Computed values

Calculations on a Ga atom (bonded to 4 O; 3.60 Å from the defect) at an O vacancy holding one H (charge +1; as H on metal; the missing O was bonded to 3 In; nearest metals In at 2.1 Å, In at 2.1 Å, In at 2.2 Å, Zn at 2.9 Å and Ga at 3.4 Å) in amorphous InGaZnO4 quenched at 3 K/ps with LAK on r2SCAN geometries (remark: such values missed their lab check; a learned potential made the glass) yield a nuclear quadrupole coupling constant C_Q of ⁷¹Ga of 11.7 MHz.

Calculations on a Ga atom (bonded to 5 O at 1.88 to 1.99 Å) in Ga2O3 in the amorphous phase (no defects, quench #2) with HSE06 on r2SCAN geometries (remark: such values missed their lab check; a learned potential made the glass) yield a nuclear quadrupole coupling constant C_Q of ⁷¹Ga of 7.0 MHz.